DFT results

DFT-r2SCAN gives Au3Pt2 (R-3m, rhombohedral) a volume of 16.6 Å³/atom. r²SCAN+rVV10 gives AgHg5O6 (P-1, triclinic) a volume of 15.4 Å³/atom. DFT-r2SCAN gives Au5BiGe (P4/mmm, tetragonal) a volume of 20.6 Å³/atom. r²SCAN+U gives Co4Cu3O12Y (Im-3, cubic) a volume of 8.9 Å³/atom. r²SCAN+rVV10 gives CsCuGd2S3Se (Cmcm, orthorhombic) a volume of 25.2 Å³/atom. DFT-r2SCAN predicts that Ca2GeZn (P21/m, monoclinic) has a volume of 25.0 Å³/atom. DFT-r2SCAN gives Pd7Cu2Au3 (Fmmm) a volume of 15.1 Å³/atom. r²SCAN+rVV10 predicts that F5HgSc (Immm, orthorhombic) has a volume of 16.0 Å³/atom.